Computed values

compound & space group & case & theory & remark & result \\
\hline
Nb in place of one Mo atom 4.6 Å below the Si-terminated hexagonal MoSi2(10-11) surface & - & - & r2SCAN+rVV10 on rescaled rev-vdW-DF2 geometries & the same calculation in rev-vdW-DF2 missed its lab check on pure metals & E$_f$(Nb_Mo) with respect to solid Nb and Mo -0.16 eV \\
first intermediate in the aqueous cleavage of the Si-O bond of Si(CH3)F2-OSiH3 (a cluster model of a low-k organosilicate) by water (helped by H3PO4) & - & 3 further explicit waters, etchant at 1 mol/L, associative path; at this point: adduct & ωB97M-V/SMD//B3LYP-D4 & - & Si-O WBO (bond to leaving group) 0.66; intrinsic atomic orbital partial charge on the central silicon atom 1.88 e; IAO atomic charge on the departing O atom -0.99 e \\
4H-silicon carbide & P6$_3$mc, #186 & (Si$_\text{C}$–F$_\text{i}$) defect complex, C_h site, net magnetic moment 0 μB at q = +1 and 1 μB at q = 0, not the lowest-energy form but a metastable one at q = +1 & r2SCAN & one charge is never the lowest (negative U); the carrier changes its orbital on the way; one vibration describes it poorly; such barriers missed their lab check, and real ones can be far lower & classical barrier for hole capture at charge state 0 (configuration-coordinate diagram) 0.02 eV \\
fluorinated α-phase Al$_2$O$_3$(0001) with 10.2 F per square nanometre & - & reaction Al* + 3 F* + en(g) → Al vacancy + AlF3(en)(g) (en = ethylenediamine) at a top Al atom (originally bonded to 3 F and 3 O), 1.37 nm² cell of a rebuilt version of the surface & rev-vdW-DF2//r2SCAN+rVV10 & not checked against measurements; the surface has many rebuilt forms, and lower ones may exist & overall reaction energy, normalised to the number of atoms removed 2.13 eV \\
amorphous In-Ga-O with In:Ga = 2:1 & - & In atom (bonded to 6 O; 3.82 Å from the defect) at interstitial H (charge +1; as a hydroxyl; nearest metals In at 2.5 Å, In at 2.7 Å, Ga at 2.7 Å, In at 2.7 Å and In at 2.9 Å) & HSE06 on r2SCAN geometries & such values missed their lab check, which had only other elements; a learned potential made the glass & nuclear quadrupole interaction constant C_Q(¹¹⁵In) 149 MHz \\
a-In–Ga–Zn–O with cation ratio In:Ga:Zn = 2:1:3 & - & O atom (neighbours Ga at 1.84 Å (which has 4 O), In at 2.11 Å (5 O), In at 2.17 Å (5 O); 2.37 Å from the defect) at an O vacancy holding one H (charge +1; as H on metal; the missing O was bonded to 1 In, 1 Ga and 2 Zn; nearest metals Zn at 1.8 Å, Zn at 1.9 Å, In at 2.2 Å, Ga at 2.3 Å and Zn at 3.4 Å) & HSE06 ΔSCF on r2SCAN geometries & not checked against measurements; a learned potential made the glass; without the cell's charged background, about 0.2 eV higher per unit of positive charge & O 1s core-level shift (CLS) from the mean O binding energy in the pristine film 0.38 eV \\
gaseous Ru(NH2)3 & - & name: triamidoruthenium & binary-encounter-Bethe (BEB) theory on Hartree-Fock orbitals with an ωB97M-V threshold & not checked against measurements & 10 eV total electron ionisation (EI) cross-section 0.321 Å²; 12 eV total electron ionisation (EI) cross-section 1.14 Å²; 15 eV total electron ionisation (EI) cross-section 2.69 Å² \\
H-terminated Ge(001)-(2×1) except at the reaction site & - & reaction H2O(g) → OH* + H* (dissociative adsorption; OH goes to the Sn atom and H to the Ge atom) at the two atoms of one dimer (bare Ge and bare Sn), lateral cell area of 2.56 nm² & RPBE//r2SCAN+rVV10 & r2SCAN+rVV10 missed its lab check on barriers & surface reaction barrier from the adsorbed reactant, E$_{act}$ 1.10 eV; apparent activation energy (TS relative to the separated reactants) 0.89 eV; barrier for the reverse reaction 1.31 eV \\
SiH$_4$ on the Si-terminated tetragonal WSi$_2$(112) surface at an initial Br coverage of 6.4 atoms/nm² & - & lateral cell area: 1.24 nm² & optB88-vdW//rev-vdW-DF2 & the same calculation in rev-vdW-DF2 missed its lab check on clean surfaces; the surface itself rearranges; the layer has a lower arrangement that the search missed & binding energy to the surface (negative if bound) -0.30 eV; adsorption energy penalty vs. the clean surface (positive = weaker binding) -0.02 eV \\
amorphous HfF$_4$ (a-HfF$_4$) & - & ligand transfer F* + HI → I* + HF, which hands I to a top Hf atom (originally bonded to 6 F), A = 1.39 nm² per surface cell & r2SCAN+rVV10 & one site of one small amorphous model & zero-point correction to the activation barrier from the adsorbed state -0.05 eV; difference in zero-point vibrational energy between the transition state and the separated reactants 0.00 eV; zero-point energy correction to the pre-reaction adsorption energy 0.06 eV; zero-point energy correction to the reaction energy, from separated reactants to separated products 0.07 eV \\
gaseous tBuNH2 & - & name: tert-butylamine & binary-encounter-Bethe (BEB) theory on G0W0 levels//ωB97X-D3(BJ) & not checked against measurements & 10 eV total electron ionisation (EI) cross-section 0.0589 Å²; 12 eV total electron ionisation (EI) cross-section 0.319 Å²; 15 eV total electron ionisation (EI) cross-section 1.59 Å²; 20 eV total electron ionisation (EI) cross-section 4.83 Å²; 30 eV total electron ionisation (EI) cross-section 9.67 Å²; 50 eV total electron ionisation (EI) cross-section 13.7 Å² \\
clean h-La$_2$O$_3$(0001) surface & - & surface O atom (bonded to 3 La, and to Si of the adsorbate; 0.5 Å above the adsorbate-free surface's top heavy atom) beside reacted SiH2I2 (split into H2ISi (on La and O) and I (on La)), θ = 0.83 nm⁻² & r2SCAN+rVV10 & other products may be lower & length of the shortest oxygen–lanthanum bond 2.59 Å; distance from O to its farthest bonded La neighbor 2.68 Å; interatomic distance of the O-Si bond (substrate to adsorbate) 1.62 Å \\